Simulation summary

Task: estimate the GGA-PBEsol result for GeTiO4 (space group P312) (remark: doubtful).
Answer: hole effective mass (harmonic mean over directions) 2.479 m0

Task: estimate the r²SCAN result for β-quartz SiO2 (+1% axial strain in the [0001] direction) (remark: doubtful).
Answer: hole effective mass (harmonic mean over directions) 2.615 m0